Calculated properties

When the SiH(OH)2-GeH3 + H2SO5 reaction in water (Si–Ge bond oxidation, cluster model of SiGe) (stepwise oxidation mechanism, with 3 additional explicit waters, etchant as a preformed complex at 1 M) is calculated with LC-ωPBE-D3(BJ)/SMD//B3LYP-D4 (remark: this method missed its lab check; ωB97M-V's barriers for Ge and SiGe are far above those from measured etch rates), the Gibbs energy barrier at 25 °C (largest rise from the reactants or any minimum reached first) is 94.7 kJ/mol and the log10 of the Eyring rate per bond in s⁻¹ (25 °C, 1 mol/L of preassociated etchant) is -3.8.

We ran PBE0-D3(BJ)/SMD//B3LYP-D4 on the reaction of the OH⁻ anion with Si(OH)2F–OSiH3 (model compound for SiO2) that cleaves the Si–O linkage in water (1 M etchant, 4 more waters treated explicitly, associative channel) (remark: this method missed its lab check) and found that its Gibbs energy barrier at 25 °C (largest rise from the reactants or any minimum reached first) is 63.0 kJ/mol and its log10 of the Eyring rate per bond in s⁻¹ (25 °C, 1 mol/L of etchant) is 1.7.

We ran r2SCAN-D4/SMD//B3LYP-D4 on Sn-O bond breaking by F⁻(aq) in SnO2 modeled as a SnF3-OSn(OH)3 cluster (extra explicit waters: 3, etchant: 1 M, path: new group binds to the metal first) (remark: this method missed its lab check; rough, as its top isn't a saddle; the metal has fewer neighbors than in many solids, so may react far more easily than its film; the metal may hold too few waters; ωB97M-V's barriers on metals are below measured ones; forms with a further bridge, which can be much lower, were left out) and found that its Gibbs energy barrier at 25 °C (largest rise from the reactants or any minimum reached first) is 81.7 kJ/mol and its log10 of the Eyring rate per bond in s⁻¹ (25 °C, 1 mol/L of etchant) is -1.5.

We ran DLPNO-CCSD(T)/CBS//B3LYP-D4 plus ωB97M-V/SMD solvation on Si–O bond scission in Si(OSiH3)F2-OSiH3, a molecular model of SiO2, via acidic hydrolysis with H3O⁺ in water (no extra explicit H2O, [etchant] = 1 M, associative mechanism) (remark: this method missed its lab check; with so few waters the barrier may be far off) and found that its Gibbs energy barrier at 25 °C (largest rise from the reactants or any minimum reached first) is 107.7 kJ/mol and its log10 of the Eyring rate per bond in s⁻¹ (25 °C, 1 mol/L of etchant) is -6.1.

When the breaking of the Si-N bond by OH⁻(aq) in SiN_x modeled as the cluster Si(OH)3-NHSiH3 (4 added explicit waters, c(etchant) = 1 mol/L, associative path instead of the lowest path located) is calculated with ωB97M-V/SMD//B3LYP-D4 (remark: this method missed its lab check; ωB97M-V's Si-N barriers are far below those from measured etch rates), the Gibbs energy barrier at 25 °C (largest rise from the reactants or any minimum reached first) is 67.6 kJ/mol.

We ran r2SCAN-D4/SMD//B3LYP-D4 on Si-Si bond cleavage in SiH2(NH2)-SiH3 by OH⁻ in aqueous solution (Si-rich SiN_x cluster model) (1 M etchant, 3 more waters treated explicitly, associative channel) (remark: this method missed its lab check) and found that its Gibbs energy barrier at 25 °C (largest rise from the reactants or any minimum reached first) is 33.4 kJ/mol and its log10 of the Eyring rate per bond in s⁻¹ (25 °C, 1 mol/L of etchant) is 6.9.

When Si-C bond oxidation of Si(OH)F2-CH2SiH3 (cluster model for SiC or SiCO) by aqueous H2SO5 (explicit solvation +3 H2O, 1 M etchant, components pre-bound, alternative to the lowest path located, stepwise oxidation) is calculated with LC-ωPBE-D3(BJ)/SMD//B3LYP-D4 (remark: this method missed its lab check), the Gibbs energy barrier at 25 °C (largest rise from the reactants or any minimum reached first) is 170.9 kJ/mol.

We ran ωB97M-V/SMD//B3LYP-D4 on HF-mediated Si–O bond scission in the SiO2 model cluster Si(OH)2F-OSiH3 in water (+1 explicit H₂O, etchant 1 mol/L, alternative associative pathway (not the lowest-barrier one found)) (remark: this method missed its lab check; a structure keeps a stray imaginary mode) and found that its Gibbs energy barrier at 25 °C (largest rise from the reactants or any minimum reached first) is 58.4 kJ/mol.